HSE06 predicts that VNbWC3 (I4mm) (+1.5% uniaxial strain along [100]) has a volume of 10.2 Å³ per atom.
HSE06 predicts that Ti2NbIr (P42/mmc) (remark: doubtful: it includes the strain energy of another functional's geometry) has an energy of formation of -0.62 eV per atom.
HISS gives Ta6MoRh (Cmmm, orthorhombic) (with the lattice vectors of V6MoRh) a density of states within about 0.2 eV of the Fermi level of 0.335 states/eV per atom.
MACE-MPA-0 (machine-learned potential) predicts that InGa3Sb3As (Pmm2, orthorhombic) (uniaxial strain ∥ [100]: +1.5%, transverse dimensions constant) has an energy relative to the unstrained cell of 1.647 meV/atom and a uniaxial stress, positive in tension of 1.175 GPa.
SevenNet-0 (machine-learned potential) predicts that TaNbPd2 (P4/mmm) has a highest zone-centre vibration of the computed cell of 180.3 cm⁻¹ and an energy of mixing from NbPd and TaPd in the P4/mmm structure of -7.417 meV/atom.
WC predicts that Ca2Pt3Ag (R-3m) has a density of states within about 0.2 eV of the Fermi level of 0.569 states/eV per atom.
optB88-vdW gives SrLuZn2Si2 (P-3m1, trigonal) (with the lattice vectors of SrLaZn2Si2) a density of states within about 0.2 eV of the Fermi level of 0.474 states/eV per atom.
PBEsol gives MgAl2SnO6 (R3, rhombohedral) a mean electron mass of 0.36 electron masses.
SCAN+rVV10 gives CoBa2I6 (C2/m, monoclinic) a theoretical band gap of 0.67 eV.
PBEsol gives Au2Cu2InSn (I4mm, tetragonal) (remark: without LO-TO splitting) a top optical phonon of 181 cm⁻¹.
LDA gives ordered Sn0.5Ge0.25Si0.25 (P3m1, trigonal) a density of states within about 0.2 eV of the Fermi level of 0.169 states/eV per atom.
optB88-vdW gives Sc3AlO (Pmmm, orthorhombic) a density of states within about 0.2 eV of the Fermi level of 0.602 states/eV per atom.